[optB86b-vdW] tetragonal AlAu2Mn (P4/mmm, no. 123), rhenium-on-manganese substitution, 1 out of 8 (remark: not the ground state): density of states within about 0.4 eV of the Fermi energy = 0.581 states/eV per atom, spin polarization around the Fermi energy = -36.77 %, total spin magnetic moment of the cell = 25.06 μ_B, highest spin moment of any atom = 3.674 μ_B
[r2SCAN] triclinic Ga7LiNb10 (P1, no. 1), intermediate defect pair: density of states within about 0.4 eV of the Fermi energy = 0.537 states/eV per atom
[r2SCAN] monoclinic Si3Sn (Pm, no. 6), bismuth-on-tin substitution (site 3 of 3), 1 out of 6: density of states within about 0.4 eV of the Fermi energy = 0.190 states/eV per atom
[r²SCAN+SOC] Ca3Ga4Al2 (C2/m), neutral C interstitial, 27-atom cell: density of states within about 0.4 eV of the Fermi energy = 0.347 states/eV per atom
[PBEsol] AgCu3V4O12 (Im-3), neutral Ag-on-V antisite, 40-atom cell: density of states within about 0.4 eV of the Fermi energy = 0.402 states/eV per atom
[r2SCAN] tetragonal PdRh8 (I4/mmm, no. 139), neutral rhodium monovacancy (next to 1 Pd and 11 Rh), 27-atom host supercell: density of states within about 0.4 eV of the Fermi energy = 1.431 states/eV per atom
[r2SCAN] tetragonal Fe6Ni4PdPt (P4mm, no. 99): density of states within about 0.4 eV of the Fermi energy = 0.678 states/eV per atom, spin polarization around the Fermi energy = -57.26 %, highest spin moment of any atom = 3.057 μ_B
[HISS] tetragonal Ga3InIr4La2 (P-4m2, no. 115), thallium-on-indium substitution, 1 out of 4: density of states within about 0.4 eV of the Fermi energy = 0.331 states/eV per atom
[optB86b-vdW] tetragonal Ba2Fe3O8Y (P4/mmm, no. 123), bromine-on-oxygen substitution (site 1 of 3), 12.5% Br doping (remark: not the ground state): density of states within about 0.4 eV of the Fermi energy = 0.441 states/eV per atom, spin polarization around the Fermi energy = -69.08 %, total spin magnetic moment of the cell = 12.91 μ_B, highest spin moment of any atom = 3.612 μ_B
[r2SCAN] cubic PS8V4 (F-43m, no. 216): density of states within about 0.4 eV of the Fermi energy = 0.401 states/eV per atom, spin polarization around the Fermi energy = -54.54 %, highest spin moment of any atom = 0.955 μ_B
[LDA] orthorhombic AlAu3Sr2Zn4 (C222, no. 21): density of states within about 0.4 eV of the Fermi energy = 0.441 states/eV per atom
[PBEsol] orthorhombic AgBa2O3 (Immm, no. 71), chlorine-on-oxygen substitution (next to 2 Ag), 1 out of 15: density of states within about 0.4 eV of the Fermi energy = 0.089 states/eV per atom
[r²SCAN+rVV10+SOC] tetragonal Ga2LaSc2 (I4/mmm, no. 139), neutral scandium monovacancy, 25-atom host supercell: density of states within about 0.4 eV of the Fermi energy = 0.929 states/eV per atom
[PBEsol] trigonal GaMgSc (P31m, no. 157), neutral scandium monovacancy, 27-atom host supercell: density of states within about 0.4 eV of the Fermi energy = 0.507 states/eV per atom
[PBEsol] Nb4MoGe3 (C2/c), neutral Ge-on-Mo antisite, 32-atom cell: density of states within about 0.4 eV of the Fermi energy = 0.575 states/eV per atom
[SOGGA] cubic Al2CuRu (Fm-3m, no. 225), cadmium-on-aluminum substitution, 1 out of 16: density of states within about 0.4 eV of the Fermi energy = 0.424 states/eV per atom
[vdW-DF-cx] Y8Ge5Sn (I-4), Sb substituting for Ge (site 1 of 2), 1 in 10: density of states within about 0.4 eV of the Fermi energy = 0.559 states/eV per atom
[HSE06] AlB2-type TaB2 (P6/mmm), Au substituting for Ta, 1 in 24: density of states within about 0.4 eV of the Fermi energy = 0.256 states/eV per atom
[PBEsol] Pd5HgAs (P4/mmm): density of states within about 0.4 eV of the Fermi energy = 0.439 states/eV per atom
[PBEsol] rhombohedral InIr2Sc4 (R-3m, no. 166): density of states within about 0.4 eV of the Fermi energy = 0.609 states/eV per atom
[rev-vdW-DF2] tetragonal CuNbRu (I4mm, no. 107): density of states within about 0.4 eV of the Fermi energy = 0.720 states/eV per atom
[PBEsol] orthorhombic Mo6NbV (Amm2, no. 38), zirconium-on-niobium substitution, 1 out of 4: density of states within about 0.4 eV of the Fermi energy = 0.549 states/eV per atom
[HSE06] orthorhombic Au2Ge3Sr2 (Cmcm, no. 63): density of states within about 0.4 eV of the Fermi energy = 0.263 states/eV per atom
[PBEsol] tetragonal BiIn2Ni8 (P4/mmm, no. 123), gold-on-nickel substitution (site 2 of 3), 1 out of 32: density of states within about 0.4 eV of the Fermi energy = 0.985 states/eV per atom
[r²SCAN+SOC] tetragonal AsCu4Ge3La2 (P4mm, no. 99): density of states within about 0.4 eV of the Fermi energy = 0.212 states/eV per atom
[r²SCAN+D3(BJ)] orthorhombic Cu5PdZn6 (Cmmm, no. 65), neutral copper monovacancy (site 2 of 3), 36-atom host supercell: density of states within about 0.4 eV of the Fermi energy = 0.277 states/eV per atom
[HSE06] monoclinic Ca4Cu (Cc, no. 9), silver-on-copper substitution, 1 out of 6: density of states within about 0.4 eV of the Fermi energy = 0.744 states/eV per atom
[r²SCAN+D3(BJ)] trigonal HfS2Se2Ta (P-3m1, no. 164): density of states within about 0.4 eV of the Fermi energy = 0.322 states/eV per atom
[r²SCAN+rVV10] tetragonal Al8CaMn4 (I4/mmm, no. 139), nickel-on-manganese substitution, 12.5% Ni doping: density of states within about 0.4 eV of the Fermi energy = 0.475 states/eV per atom, spin polarization around the Fermi energy = -37.05 %, total spin magnetic moment of the cell = 19.9 μ_B, highest spin moment of any atom = 3.102 μ_B
[LDA] hexagonal AlNi2Ti (P63/mmc, no. 194), neutral titanium monovacancy, 32-atom host supercell: density of states within about 0.4 eV of the Fermi energy = 0.742 states/eV per atom
[r²SCAN+rVV10] L12 TaCo3 (Pm-3m), Pt substituting for Ta, 1 in 8: density of states within about 0.4 eV of the Fermi energy = 0.705 states/eV per atom, spin polarization around the Fermi energy = -76.55 %, total spin magnetic moment of the cell = 18.92 μ_B, highest spin moment of any atom = 1.184 μ_B
[LDA] ScTe (P63/mmc), W substituting for Sc, 6.25% W: density of states within about 0.4 eV of the Fermi energy = 0.761 states/eV per atom